Simulation summary

MoAs2 [C2/m] | PET-OMat-S (machine-learned potential) | formation energy -0.2 eV/atom
TaWN [P4/nmm], (100) surface, 7.7 Å film | DFT-HSE06 (remark: doubtful) | density of states within about 0.2 eV of the Fermi level 0.454 states/eV per atom
Ti2Si [P31m], neutral Ti vacancy (11-fold site), 27-atom cell | DFT-HSE06 | density of states within about 0.4 eV of the Fermi level 0.554 states/eV per atom
tetragonal caesium silver bismuth chloride (Cs2AgBiCl6) [I4/m], (100) slab, 3.8 Å film | PET-OMAD-S (machine-learned potential) | surface energy 0.2 J/m2
hexagonal Bi2Si3O9 [P6_3/m], vanadium atom occupying a Bi lattice site, 1 in 4 | PBEsol+DMFT | largest lasting moment of a d shell in the paramagnet 1.964 μB | largest instantaneous moment of a d shell 2.135 μB
rhombohedral GaNiMgSr [R3m] | DFT-PBEsol | elastic constant C13 26.31 GPa | elastic constant C33 41.39 GPa | elastic constant C44 20.23 GPa | Poisson's ratio (Hill average) 0.275 | longitudinal speed of sound in a polycrystal 4.088 km/s | transverse speed of sound in a polycrystal 2.278 km/s
monoclinic ZrHf4C2N3 [C2/m] | HSE12 | density of states within about 0.2 eV of the Fermi level 0.181 states/eV per atom
TaNb3Sn8 [P422] | DFT-PBEsol | bulk modulus 109 GPa
wurtzite zinc telluride [P6_3mc], Sc atom occupying a Zn lattice site, 1 in 18 | DFT-r2SCAN | lattice constant a 4.344 Å | lattice constant c 7.143 Å | mean distance from the doped site to its 4 nearest neighbours 2.817 Å | change in volume per atom 2.074 %
tetragonal ZrScTe(101) surface [P4/nmm], 10.9 Å film | DFT (LDA) | theoretical band gap 0.0 eV
monoclinic NiC4N2H8O4 [C2/m] | HSEsol | mean electron effective mass 1.59 m_e
orthorhombic ZrHf2O(100) surface [Pnna], 8.3 Å film | DFT-PBEsol | density of states within about 0.2 eV of the Fermi level 0.987 states/eV per atom
Rh3Co4 [R-3m], (11-20) surface, 5.2 Å film | GAM | work function 4.2 eV
trigonal Co2Ru3Mo2 [P3m1], Ti atom occupying a Mo lattice site (site 1 of 4), 25% Ti | DFT-PBEsol | lattice constant a 2.698 Å | lattice constant c 29.32 Å | mean distance from the doped site to its 12 nearest neighbours 2.670 Å | change in volume per atom -0.020 %
Sc2RhZn [Fm-3m], (110) surface, 6.9 Å film | optB86b-vdW | density of states within about 0.2 eV of the Fermi level 0.848 states/eV per atom
monoclinic Ge7S2Se3Te2 [Cm], neutral interstitial F atom, 42-atom cell | DFT-PBEsol | theoretical gap between filled and empty levels 0.000 eV
rhombohedral Pt4Ca4SiGe3 [R3] | DFT-r2SCAN | volume 22 Å³/atom
hexagonal AlTi4N3 [P6_3/mmc], In atom occupying an Al lattice site, 25% In | DFT-r2SCAN | lattice constant a 2.989 Å | lattice constant c 23.55 Å | mean distance from the doped site to its 12 nearest neighbours 2.982 Å | change in volume per atom 1.223 %
HfZr2CN2 [I4/mmm], (001) surface, 13.8 Å film | DFT-HSE06 (remark: doubtful) | work function 2.0 eV
Nb2Au [P4/nmm], (100) surface, 6.7 Å film | DFT-r2SCAN | surface energy 2.3 J/m2
tetragonal AcKCl4 [P4/mmm], neutral K on the Ac site, 24-atom cell, from the pure elements | DFT-PBEsol | formation energy 8.0 eV
tetragonal ZnRhHf2 [P4/mmm] | SevenNet-0 (machine-learned potential) | volume 18 Å³/atom
tetragonal ZnNi4Ca2P3 [P-4m2], neutral Ca vacancy, 30-atom cell, from the pure elements | DFT-r2SCAN | formation energy 3.4 eV
monoclinic AlGa7P8 [Pm], neutral P vacancy (site 3 of 6), 32-atom cell, from the pure elements | DFT-r2SCAN | formation energy 4.0 eV